DFT results

Calculations on an O atom (bonded to 3 Ga; 2.64 Å from the defect) at interstitial H (charge +1; as a hydroxyl; nearest metals Ga at 2.4 Å, In at 2.7 Å, Ga at 2.8 Å, Zn at 2.9 Å and Ga at 2.9 Å) in amorphous InGaZnO4 with a low mass density of 5.53 g cm⁻³ with DFT (r2SCAN) (remark: not checked against measurements; a learned potential made the glass; without the cell's charged background, about 0.2 eV higher per unit of positive charge; with the core hole its sign may differ) yield an initial-state chemical shift of the O 1s binding energy from its mean in the defect-free film of 0.90 eV and a defect-induced initial-state shift in the O 1s binding energy of the same atom of 0.14 eV.